(110)-oriented ZrTi₂V₂N₅ surface [#139], thickness t = 6.4 Å by vdW-DF-cx -> density of states within about 0.2 eV of the Fermi level 0.571 states/eV per atom, largest spin moment on one atom 0.731 μB
Mg5Cu [P-62m] by r2SCAN -> density of states within about 0.2 eV of the Fermi level 0.262 states/eV per atom
Rb₂TaF₂Br₄ [#12] by vdW-DF2 -> density of states within about 0.2 eV of the Fermi level 0.488 states/eV per atom
(0001)-oriented Au₂AgZn₄ surface [#166], thickness t = 20.7 Å by HSE12s -> density of states within about 0.2 eV of the Fermi level 0.247 states/eV per atom
(110)-oriented Sr₃Bi₂O surface [#63], thickness t = 11.3 Å by HISS (remark: doubtful) -> density of states within about 0.2 eV of the Fermi level 0.118 states/eV per atom
(100)-oriented MoPt₂ surface [#71], thickness t = 5.5 Å by PBEsol -> density of states within about 0.2 eV of the Fermi level 0.555 states/eV per atom
(100)-oriented CePd₂Si₂ surface [#139], thickness t = 4.1 Å by HSE06 -> density of states within about 0.2 eV of the Fermi level 0.559 states/eV per atom, spin polarisation near the Fermi level -13.10 %, largest spin moment on one atom 0.994 μB
(101)-oriented Hf₂Ni surface [#140], thickness t = 10.0 Å by MS2 -> density of states within about 0.2 eV of the Fermi level 1.064 states/eV per atom
Sc2AsS [R-3m], (11-20) surface, 7.5 Å film by r2SCAN+D3(BJ)-ATM -> density of states within about 0.2 eV of the Fermi level 0.548 states/eV per atom
SrCa2Au3 [P4/mmm], (110) surface, 10.3 Å film by PBEsol -> density of states within about 0.2 eV of the Fermi level 0.729 states/eV per atom
Ba₂CoN₂, thin film exposing the (001) face, roughly 13 angstroms thick, using the ordered phase's crystallographic axes, outermost nitrogen atoms replaced by oxygen by PBEsol+SOC -> density of states within about 0.2 eV of the Fermi level 0.208 states/eV per atom, largest spin moment on one atom 1.525 μB, largest orbital moment on one atom, in size 0.044 μB
(010)-oriented SrPtCuAl₅ surface [#44], thickness t = 14.6 Å by HSE06 -> density of states within about 0.2 eV of the Fermi level 0.252 states/eV per atom
(010)-oriented TiV₂C₂ surface [#71], thickness t = 6.0 Å by HSE06 -> density of states within about 0.2 eV of the Fermi level 0.419 states/eV per atom
(100)-oriented TiNbSb surface [#129], thickness t = 8.8 Å by LDA -> density of states within about 0.2 eV of the Fermi level 1.002 states/eV per atom
(101̄0)-oriented La₃IrNi₂Sn₃ surface [#189], thickness t = 12.8 Å by HSE06 -> density of states within about 0.2 eV of the Fermi level 0.334 states/eV per atom
Fe5AlSi4 [P4/mmm], (101) surface, 10.8 Å film by BEEF-vdW -> density of states within about 0.2 eV of the Fermi level 0.444 states/eV per atom, spin polarisation near the Fermi level -4.33 %, largest spin moment on one atom 2.235 μB
(101̄0)-oriented Zr₆GeBi₂ surface [#189], thickness t = 19.8 Å by HSE06 -> density of states within about 0.2 eV of the Fermi level 0.459 states/eV per atom
(110)-oriented ordered YIn₀.₂Al₀.₈ surface [#123], thickness t = 7.6 Å by LDA -> density of states within about 0.2 eV of the Fermi level 1.109 states/eV per atom
RuIr₂Co₂ [#164] by mBEEF -> density of states within about 0.2 eV of the Fermi level 0.849 states/eV per atom, spin polarisation near the Fermi level -9.58 %, largest spin moment on one atom 1.943 μB
(110)-oriented TiW₂Mn surface [#216], thickness t = 4.3 Å by BLYP -> density of states within about 0.2 eV of the Fermi level 1.008 states/eV per atom
(010)-oriented MgHf₃Pt₂ surface [#26], thickness t = 8.0 Å by MS1 -> density of states within about 0.2 eV of the Fermi level 0.920 states/eV per atom
(112̄0)-oriented PtCuAl surface [#164], thickness t = 4.2 Å by PBEsol (remark: doubtful) -> density of states within about 0.2 eV of the Fermi level 0.436 states/eV per atom
MgHfZrAg [P4mm], (110) surface, 4.5 Å film by HSE06 -> density of states within about 0.2 eV of the Fermi level 0.497 states/eV per atom
Sc6SiSe5 [C2/m], (010) surface, 5.7 Å film by LDA -> density of states within about 0.2 eV of the Fermi level 0.477 states/eV per atom
MnFe₂Ni [#99] by r2SCAN -> density of states within about 0.2 eV of the Fermi level 0.702 states/eV per atom, mean Fermi velocity 3.228 10⁵ m/s, spin polarisation near the Fermi level -21.31 %, largest spin moment on one atom 3.018 μB
Sc₅SiSe₄, thin film exposing the (100) face, t_film ≈ 9 Å, surface ∥ parent {310}_cubic by LDA -> density of states within about 0.2 eV of the Fermi level 0.522 states/eV per atom
(001)-oriented ordered Zr₀.₅Ti₀.₅N surface [#141], thickness t = 8.8 Å by LDA -> density of states within about 0.2 eV of the Fermi level 0.525 states/eV per atom
(100)-oriented Ti₂PdSi₂ surface [#127], thickness t = 12.4 Å by PBEsol -> density of states within about 0.2 eV of the Fermi level 0.735 states/eV per atom
Hf₂TaSe₃Te₃ [#8], 2D sheet, 2L by TM -> density of states within about 0.2 eV of the Fermi level 0.392 states/eV per atom
ZrMn₂P₂ [#139] by PBEsol -> density of states within about 0.2 eV of the Fermi level 0.819 states/eV per atom
(101)-oriented Sc₄Zn surface [#139], thickness t = 9.6 Å by HSE06 -> density of states within about 0.2 eV of the Fermi level 0.851 states/eV per atom
V₂GaC [#166] by PBEsol -> density of states within about 0.2 eV of the Fermi level 0.599 states/eV per atom, mean Fermi velocity 3.232 10⁵ m/s